Simulation summary

N_O defect near the interface between amorphous Al₂O₃ and the amorphous InGaZnO₄ beneath it, 0.6 Å into the amorphous InGaZnO4 from interface 2, at a site bonded to 1 Al + 1 Ga + 1 In | HISS (remark: one site in one model; a metastable level in HSE06; includes a wider rearrangement of the stack; not converged with the cell's size; an unsure charge correction; its depth differs with its charge; the same calculation in HSE06 missed its lab check) | Fermi level above the amorphous InGaZnO₄ VBM at which charge states +5 and +4 have equal formation energy: 2.23 eV